TaF$_5$ on Ir(111) precovered with 0.25 ML O in fcc sites, (2×2) cell (coverage 0.98 per nm², intact) was studied in vdW-DF2 (remark: not checked against measurements; counts from the monomer, though the vapour can be largely dimers; a bond of the surface opens), where its adsorption energy (negative if bound) equals -0.95 eV. Within r2SCAN+rVV10, a freestanding Hf$_{0.5}$Zr$_{0.5}$O$_2$ membrane with ($\bar{1}$01) faces and 8 cation layers, derived from the monoclinic P21/c polymorph (Hf and Zr in alternate planes, with 1 NH3 taken up on each face per 35 Å² cell) (remark: not checked against measurements) is found to have a mean cation Bader charge in cation layer 1 (counted from the surface, mean of both faces) of 2.59 e, a mean cation Bader charge in cation layer 2 (counted from the surface, mean of both faces) of 2.66 e, a mean cation Bader charge in cation layer 3 (counted from the surface, mean of both faces) of 2.66 e and a mean cation Bader charge in cation layer 4 (counted from the surface, mean of both faces) of 2.66 e. the gas-phase dissociation NbBr2 → NbBr + Br was studied in CCSD(T)//ωB97X-D3(BJ) (remark: not checked against measurements), where its bond dissociation energy at 0 K equals 4.44 eV. Within r2SCAN+rVV10, single Hf atom on freestanding GaS monolayer with one S vacancy in the top S layer (remark: this method missed its lab check) is found to have a binding energy (at its deepest site, against the free atom, positive if bound) of 6.38 eV, an energy relative to the free atom (at the transition state for passing through) of -2.49 eV, an energy relative to bulk Hf (at its deepest site) of 0.30 eV, an energy relative to bulk Hf (at the transition state for passing through) of 4.20 eV, an energy relative to an adatom on the pristine sheet (at its deepest site) of -5.25 eV and an energy relative to an adatom on the pristine sheet (at the transition state for passing through) of -1.35 eV. the elementary step SiF$_2$N(CH$_3$)$_2$* → N(CH$_3$)$_2$* + SiF$_2$* on Ni-terminated δ-phase Ni$_2$Si(100) (b < a < c setting) was studied in rev-vdW-DF2 (remark: this method missed its lab check), where its activation barrier from the adsorbed reactant equals 1.24 eV. Within DFT-r2SCAN, oxygen vacancy (V_O) in amorphous indium gallium zinc oxide with In:Ga:Zn = 4:1:1 (174-atom sample no. 6) (remark: a learned potential made the glass; not checked against measurements; the RPA puts such levels lower in energy) is found to have a transition level below conduction band (+2/0, between each charge's most stable site) of -0.48 eV. The reaction N(surface) + 1/2 O2(g) → O(surface) + 1/2 N2(g) on initially bare TiN(100), after replacing 8.4 N per nm² by O (0.71 nm² cell) was studied in RPBE//r2SCAN+rVV10 (remark: not checked against measurements), where its mean reaction energy (from zero up to this coverage) equals -1.78 eV. wurtzite Al0.75Sc0.25N with Ga on 8.33% of the cation sites ((0001) film at +2% biaxial strain, one quasi-random Al32Sc12Ga4N48 cell, single domain) was studied in r2SCAN+rVV10 (remark: not checked against measurements), where its piezoelectric constant e33 equals 2.73 C/m², its piezoelectric constant e31 equals -0.62 C/m², its piezoelectric constant e15 equals -0.15 C/m² and its piezoelectric constant e31,f of a clamped film equals -2.25 C/m². The reaction O-AlMe2* + H2O → O-AlMe(OH)* + CH4 (co-reactant's ligand exchange; following O-H* + AlMe3 → O-AlMe2* + CH4; the grafted Al is bonded to one O and one OH of the surface) on α-cristobalite SiO$_2$(101) with single silanols (one OH per surface Si) at 4.9 per nm² (1.63 nm² cell) was studied in r2SCAN+rVV10, where its Al-O distance at the transition state (a bond that the reaction forms) equals 1.82 Å, its H-O distance at the transition state (a bond that the reaction forms) equals 1.37 Å, its H-C distance at the transition state (a bond that the reaction forms) equals 1.37 Å, its O-H distance at the transition state (a bond that the reaction breaks, shorter of two) equals 1.07 Å, its O-H distance at the transition state (a bond that the reaction breaks, longer of two) equals 1.28 Å and its Al-C distance at the transition state (a bond that the reaction breaks) equals 2.11 Å. polar orthorhombic (Pca21) HfO2 with Sc on 6.25% of the cation sites and compensating vacancies on 1.56% of the O sites (stress-free, one quasi-random Hf30Sc2O63 cell) was studied in r2SCAN+rVV10, where its volume per cation site equals 33.14 Å³ and its mean polar displacement of the anions from their fluorite sites equals 0.273 Å. Within DFT-HSE06, a defect pair of oxygen-site nitrogen and gallium on the zinc site ($\mathrm{N_{O}}$–$\mathrm{Ga_{Zn}}$) in ZnGaInO$_4$ [P2/m, #10] (with its cations ordered, in its lowest form at each charge) (remark: not checked against measurements) is found to have a lowest principal value of the elastic dipole (positive if it expands the crystal) (charge 0) of -2.4 eV, a middle principal value of the elastic dipole (positive if it expands the crystal) (charge 0) of -1.9 eV and a highest principal value of the elastic dipole (positive if it expands the crystal) (charge 0) of 0.5 eV. Within RPBE, Bi-doped W(110) with 0.25 ML Bi substituted in the surface layer (remark: the added element's arrangement is assumed) is found to have a work function of 4.0 eV. Within DFT-r2SCAN, a Ga atom (bonded to 4 O; 3.76 Å from the defect) at an O vacancy (charge +2; the missing O was bonded to 1 Ga and 3 Zn; nearest metals Zn at 2.1 Å, Zn at 2.4 Å, Ga at 2.5 Å, Ga at 2.9 Å and Zn at 3.2 Å) in amorphous mixed oxide of indium, gallium and zinc in the atomic proportions 1:3:6 (remark: not checked against measurements; a learned potential made the glass; the structure isn't a minimum in HSE06; includes a lasting rearrangement of the glass; without the cell's charged background, about 0.2 eV higher per unit of positive charge; with the core hole its sign may differ) is found to have an initial-state Ga 1s binding-energy shift (relative to its element's mean in the defect-free film) of -0.34 eV and an initial-state Ga 1s binding-energy shift (relative to the same atom without the defect) of -0.15 eV. Within rev-vdW-DF2//r2SCAN+rVV10, the reaction Hf(MeCp)2Me(OMe) → Hf(MeCp)2(OMe)* + Me* (Hf(MeCp)2Me(OMe) = methoxo(methyl)bis(methylcyclopentadienyl)hafnium) at a full inhibitor layer of bis(dimethylamino)dimethylsilane (bound by SiMe2(NMe2)2 → SiC6H17N2* + ½ H2; 1.9 per nm²) on bare ruthenium(0001) (1.57 nm² cell) (remark: not checked against measurements; an unconfirmed saddle; the inhibitors move aside, over an unknown barrier) is found to have a transition-state energy (relative to the separated reactants) of 1.10 eV, an activation barrier (from the adsorbed state) of 1.80 eV and a shift of the transition-state energy by the inhibitor (inhibited less uninhibited surface, each at its best site) of 2.30 eV. The reaction SnCl4 → SnCl3* + Cl* (opening one of the surface's Si-Si bonds) on Cl-capped silicon (100)-(2×1) surface, one Cl on each atom of the dimers (1.18 nm² cell, gas at 10 Pa) was studied in transition-state theory on optB88-vdW//r2SCAN+rVV10 (remark: r2SCAN+rVV10 missed its lab check on sticking probabilities; a lower path may exist; its electronic state is in doubt), where its Arrhenius activation energy of the reaction from the adsorbed state (250 °C) equals 2.01 eV, its log10 of the rate constant of the reaction from the adsorbed state in s⁻¹ (250 °C) equals -6.7, its log10 of the reverse rate constant in s⁻¹ (250 °C) equals 7.8 and its log10 of the forward rate per site in s⁻¹, ignoring the reverse reaction (250 °C) equals -15.4. SiH$_2$OC(CH$_3$)(CHC(CH$_3$)(O))* → SiHOC(CH$_3$)(CHC(CH$_3$)(O))* + H* on Mo(110) was studied in rev-vdW-DF2 (remark: this method missed its lab check), where its activation barrier from the adsorbed reactant equals 0.09 eV.